Calculated properties

- cubic GaAs, Ga_{As}-Si_{As} pair, charge 0, spin 1/2, about C1 symmetry, nucleus: As with 4 Ga at 2.46 to 2.48 Å, 3.82 Å from the atom with the most spin: hybrid DFT (HSE06) (remark: sensitive to the k-mesh; the isotropic part lacks core polarization; in a test radical the isotropic part was over 25% off the all-electron value) ⁷⁵As isotropic hyperfine coupling constant a_iso 24.6 MHz, ⁷⁵As dipolar hyperfine coupling A_dip (A∥ = A_iso + 2A_dip) 14.7 MHz